| compound | case | method | remark | length of the longest Cl-Si bond within the adsorbed species [Å] | Si-H bond length of the adsorbed species [Å] |
|---|---|---|---|---|---|
| SiH2Cl2(ads) on C54-TiSi2(111) (Si-term., 10.3 Cl/nm² preadsorbed) | simulation cell of 1.36 nm² in the surface plane | rev-vdW-DF2 | the surface itself rearranges; the layer rearranges into a lower form than its reference; an adsorbed state may be short-lived; the layer has a lower arrangement that the search missed; may include a further rebuilding of the surface | 2.06 | 1.48 |